DFT results

We ran DFT-r2SCAN on hexagonal Pr₅CuBi₃ (No. 193) (remark: 4f moments left out; the magnetic order is undecided) and found that its largest atomic moment is 0.10 μB, its magnetisation is 0.05 T, its size of the spin polarisation at Fermi level is 2 % and its lead of parallel spins over the best other order is 2 meV per magnetic atom.

When hexagonal CaEu₂F₆ (No. 189) is calculated with DFT-r2SCAN, the theoretical least direct gap is 0.39 eV.